Simulation summary

charge-compensated Gd/Si co-doped polar orthorhombic HfO₂ (Pca2_1) with Gd on 6.25% and Si on 3.12% of cation sites and vacancies on 1.56% of O sites, stress-free, one quasi-random Hf29Gd2SiO63 cell by r2SCAN+rVV10 → mean Born effective charge of Gd 4.04 e, mean Born effective charge of Hf 5.17 e, mean Born effective charge of Si 3.86 e, mean Born effective charge of O -2.57 e